[RPBE ΔSCF on r2SCAN+rVV10 geometries] clean Ru(0001), surface Ru atom (bonded to H and 9 Ru, and to B of the adsorbate; level with the adsorbate-free surface's top heavy atom; one of 3 alike) beside the adsorbed product of the step BH3 → BH2* + H*, surface concentration Γ = 0.99 nm⁻² (remark: its lab check passed, but had no case like this; the product may have lower forms): Ru 3d5/2 BE (vs. EF, one-point calibration to experiment) = 279.81 eV, binding energy offset of the ruthenium 3d5/2 photoemission peak from the substrate's own peak = -0.19 eV
[PBEsol ΔSCF on r2SCAN+rVV10 geometries] pristine RuAl(110), surface Ru atom (bonded to 6 Al and 4 Ru, and to S of the adsorbate; 0.1 Å above the adsorbate-free surface's top heavy atom) beside reacted BuSH (split into C4H9S (on Ru) and H (on Ru)), surface concentration Γ = 1.00 nm⁻² (remark: its lab check passed, but had no case like this; its calibration, in a metal, may not carry over; other products may be lower): Ru 3d5/2 BE (vs. EF, one-point calibration to experiment) = 278.98 eV